Within r²SCAN with independent particles and r²SCAN's gap, at long wavelengths, anti-K2NiF4-type Ba4As2O is found to have a static birefringence Δn (IPA) of 0.096 and a static refractive index in the independent-particle approximation of 2.82. orthorhombic BiMgO4B (No. 60) was studied in HSE06, where its computed minimum direct band gap equals 4.23 eV and its bandgap calculated with spin–orbit coupling (SOC) equals 4.03 eV. orthorhombic In2Sr3P4 (No. 58) was studied in r²SCAN, where its net magnetic moment μ equals 0.00 μB/atom. Within r²SCAN, double perovskite YBa2SbO6 is found to have a net magnetic moment μ of 0.00 μB/atom. Rb2Ge2O5 (C2/c) was studied in the Bethe-Salpeter equation (on r²SCAN's bands), where its first bright exciton's total oscillator strength equals 0.29 per nm³, its exciton singlet–triplet splitting equals 248.0 meV, its first bright exciton's oscillator strength in its most strongly absorbed polarisation equals 0.9 per nm³, its lowest singlet exciton binding energy from the Bethe–Salpeter equation equals 1.210 eV, its energy separation from S1 to the first bright excitonic state equals 249 meV and its offset above S1 of the lowest singlet exciton that is not optically dark equals 20 meV. rhombohedral Cd2P2Se6 (No. 148) was studied in r²SCAN+rVV10 with independent particles and HSE06's gap, at long wavelengths, where its static birefringence Δn (IPA) equals 0.319 and its static refractive index in the independent-particle approximation equals 2.70. orthorhombic NiMgSb (No. 62) was studied in PBEsol, where its computed bandgap energy equals 0.00 eV. Within HSE06, La4BiO4(SO4)(OH)S2 (Pc) is found to have a computed bandgap energy of 2.05 eV. rhombohedral Ir3Se8 (No. 148) was studied in r²SCAN, where its average volume per atom equals 19.8 A^3/atom. rhombohedral Rb13S2 (No. 148) was studied in r²SCAN, where its ΔHf equals -0.43 eV per atom. Within r²SCAN, TlTmO2 (R-3m) (remark: 4f moments left out) is found to have a net magnetic moment μ of 0.00 μB/atom. Cs2Ge2IBr5 (Pm) was studied in r²SCAN+rVV10, where its mean effective mass m* of the heavier charge carrier equals 0.16 m₀. Na2LiBaH4F (I4/mcm) was studied in r²SCAN+rVV10, where its frequency of the highest optical mode at q = 0 neglecting LO–TO splitting equals 1138 cm^-1, its frequency of the most intense Raman mode in the 120–400 cm⁻¹ range equals 190 cm^-1, its Raman scattering efficiency of the strongest peak in the 120–400 cm⁻¹ range equals 12.1 10⁻⁹ per cm and steradian, its Raman efficiency summed over all non-longitudinal modes between 120 and 400 cm⁻¹ equals 33.4 10⁻⁹ per cm and steradian and its fraction of the full spectrum's integrated Raman intensity due to the strongest line from 120 to 400 cm⁻¹ equals 5 %. Within isotropic Eliashberg theory in PBEsol, rhombohedral Ru4TcNb4Y (No. 166) is found to have a superconducting critical temperature Tc from the isotropic Eliashberg equations of 13.2 K. tetragonal RhNaP (No. 129) was studied in r²SCAN, where its theoretical density equals 4.96 g/cm^3, its crystal binding energy relative to isolated atoms equals 3.99 eV per atom and its D(EF) equals 0.66 per eV per atom. Within rev-vdW-DF2, hexagonal MoNbIn2S4 (No. 187) is found to have a theoretical density of 5.40 g/cm^3 and a D(EF) of 0.21 per eV per atom.